First-principles data

Formula & Space group & System & Theory & Result \\
\hline
ordered W0.25Mo0.75O2 & P-6m2, hexagonal & - & rev-vdW-DF2 & direction-averaged hole mass mh (harmonic mean) 0.564 m₀ \\
cubic AgNbO3 & - & - & DFT-PBE & electron band mass 0.40 m₀ \\
ordered In0.625Ga0.375Te & C2, monoclinic & +1.5% shear strain between [100] and [010] & DFT-r2SCAN & strain energy 0.342 meV/atom; shear stress component 0.229 GPa \\
Pt2Mo-type MoNi2 & - & +2% biaxial strain in the (001) plane, other dimensions held & PET-MAD-S 1.6 (machine-learned potential) & strain energy 15.09 meV/atom; mean in-plane normal stress in the tension-positive convention 9.556 GPa \\